Crystal & System & Functional & Remark & Result \\
\hline
a-InGaZnO$_4$ model prepared by cooling at 3 K/ps & Zn atom (bonded to 4 O at 1.93 to 2.13 Å) (the higher in coupling of 2 such), defect-free quenched configuration #2 & r2SCAN with semicore states & such values missed their lab check; a learned potential made the glass & QCC C_Q for Zn-67 25.3 MHz \\
a-In–Ga–Zn–O with cation ratio In:Ga:Zn = 4:2:3 & Zn atom (neighbours O at 1.95, 1.96, 1.97 and 2.07 Å; nearest metal Zn at 2.93 Å; 2.36 Å from the defect) at an O vacancy (charge +2; the missing O was bonded to 2 In and 2 Zn; nearest metals In at 2.2 Å, Zn at 2.3 Å, Zn at 2.4 Å, In at 2.5 Å and In at 3.4 Å) & LAK on r2SCAN geometries & such values missed their lab check; a learned potential made the glass & QCC C_Q for Zn-67 37.9 MHz; asymmetry parameter η of the electric field gradient tensor 0.10 \\